Calculations on SnZnSe2 (P3m1) with rev-vdW-DF2 yield a G_Hill of 13.05 GPa, an isotropic Young's modulus in the Voigt–Reuss–Hill (VRH) scheme of 33.78 GPa, a C11 of 69.23 GPa, a C12 of 29.09 GPa and a C13 of 13.05 GPa.
Calculations on W2NbAl5 (I4/mmm) (on the lattice of Ti2NbAl5) with PET-OMAD-S (machine-learned potential) yield a G_Hill of 55.37 GPa, an isotropic Young's modulus in the Voigt–Reuss–Hill (VRH) scheme of 146.4 GPa, a C11 of 167.8 GPa, a C12 of 127.5 GPa, a C13 of 111.1 GPa and a C33 of 197.5 GPa.
With PET-OMat-S (machine-learned potential), we obtain for FeCo3Ni2 (Amm2) a G_Hill of 93.82 GPa, an isotropic Young's modulus in the Voigt–Reuss–Hill (VRH) scheme of 206.1 GPa, a ν (Hill average) of 0.099, a longitudinal acoustic velocity (polycrystalline average) of 4.818 km/s, a transverse sound velocity v_t of the polycrystalline aggregate of 3.215 km/s and a Debye temperature from elastic constants of 475.2 K.
With SevenNet-0 (machine-learned potential), we obtain for Mn7Fe (I4/mmm) a G_Hill of 50.94 GPa, an isotropic Young's modulus in the Voigt–Reuss–Hill (VRH) scheme of 142.2 GPa, a C11 of 242.4 GPa, a C12 of 209.7 GPa, a C13 of 221.0 GPa and a C33 of 258.5 GPa.
Calculations on La2NiCu (No. 225) with SevenNet-0 (machine-learned potential) yield a G_Hill of 9.37 GPa, an isotropic Young's modulus in the Voigt–Reuss–Hill (VRH) scheme of 26.75 GPa, an energy difference ΔE with respect to the P21/m phase of 54.39 meV per atom, a ν (Hill average) of 0.427, a longitudinal acoustic velocity (polycrystalline average) of 3.190 km/s and a transverse sound velocity v_t of the polycrystalline aggregate of 1.138 km/s.
Calculations on Y3P2 (No. 166) with MACE-MPA-0 (machine-learned potential) yield a G_Hill of 29.98 GPa, an isotropic Young's modulus in the Voigt–Reuss–Hill (VRH) scheme of 78.44 GPa, a C11 of 123.5 GPa, a C12 of 39.25 GPa, a C13 of 44.91 GPa and a C33 of 108.2 GPa.
With r2SCAN meta-GGA, we obtain for Sr2IrPt3In4 (No. 115) (in the unit cell of Sr2IrPt3Al4) a G_Hill of 23.97 GPa, an isotropic Young's modulus in the Voigt–Reuss–Hill (VRH) scheme of 69.09 GPa, a C11 of 212.9 GPa, a C12 of 168.9 GPa, a C13 of 205.4 GPa and a C33 of 260.3 GPa.
Calculations on MoPd4 (No. 87) with MEAM (force field) yield a G_Hill of 59.25 GPa, an isotropic Young's modulus in the Voigt–Reuss–Hill (VRH) scheme of 162.8 GPa, a C11 of 280.5 GPa, a C12 of 171.1 GPa, a C13 of 191.3 GPa and a C33 of 262.0 GPa.
Calculations on ZnInAsTe (R3m) with PET-OMAD-S (machine-learned potential) yield a G_Hill of 23.47 GPa, an isotropic Young's modulus in the Voigt–Reuss–Hill (VRH) scheme of 60.86 GPa, a C11 of 88.14 GPa, a C12 of 34.01 GPa, a C13 of 27.54 GPa and a C33 of 94.35 GPa.
With SevenNet-l3i5 (machine-learned potential), we obtain for CrMnCo4Al2 (P4/mmm) a G_Hill of 48.48 GPa, an isotropic Young's modulus in the Voigt–Reuss–Hill (VRH) scheme of 135.3 GPa, a C11 of 325.7 GPa, a C12 of 109.2 GPa, a C13 of 209.2 GPa and a C33 of 228.0 GPa.
Calculations on V3NbAl2N2 (No. 156) with PET-MAD-S 1.6 (machine-learned potential) yield a G_Hill of 99.30 GPa, an isotropic Young's modulus in the Voigt–Reuss–Hill (VRH) scheme of 247.0 GPa, a C11 of 245.9 GPa, a C12 of 61.53 GPa, a C13 of 135.4 GPa and a C33 of 360.9 GPa.
Calculations on SrZrNi2Sb2 (No. 160) with SevenNet-0 (machine-learned potential) yield a G_Hill of 25.03 GPa, an isotropic Young's modulus in the Voigt–Reuss–Hill (VRH) scheme of 66.42 GPa, a C11 of 111.8 GPa, a C12 of 56.05 GPa, a C13 of 44.57 GPa and a C33 of 76.77 GPa.
With SOGGA11, we obtain for Mg3BN3 (No. 123) a G_Hill of 42.40 GPa, an isotropic Young's modulus in the Voigt–Reuss–Hill (VRH) scheme of 113.4 GPa, a C11 of 259.9 GPa, a C12 of 31.95 GPa, a C13 of 51.60 GPa and a C33 of 258.9 GPa.
Calculations on LiZn2AlSe4 (No. 82) with SevenNet-l3i5 (machine-learned potential) yield a G_Hill of 19.05 GPa, an isotropic Young's modulus in the Voigt–Reuss–Hill (VRH) scheme of 50.38 GPa, a C11 of 62.22 GPa, a C12 of 40.46 GPa, a C13 of 39.09 GPa and a C33 of 64.40 GPa.
With PET-OMat-S (machine-learned potential), we obtain for TiFeNiAl (F-43m) a G_Hill of 58.53 GPa, an isotropic Young's modulus in the Voigt–Reuss–Hill (VRH) scheme of 157.2 GPa, a C11 of 199.9 GPa, a C12 of 150.8 GPa, a C44 of 103.3 GPa and a ν (Hill average) of 0.343.
With MACE-MPA-0 (machine-learned potential), we obtain for TaV3Co4Ge4 (No. 9) a G_Hill of 69.89 GPa, an isotropic Young's modulus in the Voigt–Reuss–Hill (VRH) scheme of 187.5 GPa, a highest Γ-point phonon frequency of the simulation cell of 308.8 1/cm, an energy relative to the ordered Pm structure of 0.738 meV per atom, a ν (Hill average) of 0.342 and a longitudinal acoustic velocity (polycrystalline average) of 5.691 km/s.
Calculations on TiCo3 (No. 221) (in the unit cell of ZrCo3) with SevenNet-l3i5 (machine-learned potential) yield a G_Hill of 32.18 GPa, an isotropic Young's modulus in the Voigt–Reuss–Hill (VRH) scheme of 89.58 GPa, a C11 of 162.6 GPa, a C12 of 125.7 GPa, a C44 of 46.70 GPa and a ν (Hill average) of 0.392.
Calculations on Ti3Co13 (No. 187) with MACE-MPA-0 (machine-learned potential) yield a G_Hill of 73.57 GPa, an isotropic Young's modulus in the Voigt–Reuss–Hill (VRH) scheme of 193.4 GPa, a C11 of 289.2 GPa, a C12 of 146.9 GPa, a C13 of 98.11 GPa and a C33 of 303.5 GPa.
Calculations on Ru2VO6 (No. 113) with SevenNet-l3i5 (machine-learned potential) yield a G_Hill of 66.87 GPa, an isotropic Young's modulus in the Voigt–Reuss–Hill (VRH) scheme of 181.9 GPa and a ν (Hill average) of 0.360.
Calculations on Ca3Re2O7 (I4/mmm) with PET-MAD-S 1.6 (machine-learned potential) yield a G_Hill of 33.02 GPa, an isotropic Young's modulus in the Voigt–Reuss–Hill (VRH) scheme of 93.07 GPa, a C11 of 282.9 GPa, a C12 of 123.4 GPa, a C13 of 127.0 GPa and a C33 of 224.3 GPa.
With MACE-MPA-0 (machine-learned potential), we obtain for PdAg (No. 59) a G_Hill of 40.33 GPa, an isotropic Young's modulus in the Voigt–Reuss–Hill (VRH) scheme of 108.4 GPa, a ν (Hill average) of 0.344, a longitudinal acoustic velocity (polycrystalline average) of 3.981 km/s, a transverse sound velocity v_t of the polycrystalline aggregate of 1.940 km/s and a Debye temperature from elastic constants of 254.4 K.
With PET-MAD-S 1.6 (machine-learned potential), we obtain for PdGaBr6 (No. 2) (remark: doubtful) a G_Hill of 14.57 GPa, an isotropic Young's modulus in the Voigt–Reuss–Hill (VRH) scheme of 37.81 GPa, a ν (Hill average) of 0.297, a longitudinal acoustic velocity (polycrystalline average) of 3.098 km/s, a transverse sound velocity v_t of the polycrystalline aggregate of 1.665 km/s and a Debye temperature from elastic constants of 187.1 K.
With MACE-MPA-0 (machine-learned potential), we obtain for FeWP2 (No. 187) a G_Hill of 110.7 GPa, an isotropic Young's modulus in the Voigt–Reuss–Hill (VRH) scheme of 288.2 GPa, a highest Γ-point phonon frequency of the simulation cell of 402.1 1/cm, an energy relative to the ordered P63/mmc structure of 13.35 meV per atom, a ν (Hill average) of 0.302 and a longitudinal acoustic velocity (polycrystalline average) of 6.340 km/s.
With rVV10, we obtain for C10H12As2O4 (P-1) a G_Hill of 4.83 GPa, an isotropic Young's modulus in the Voigt–Reuss–Hill (VRH) scheme of 12.94 GPa and a ν (Hill average) of 0.339.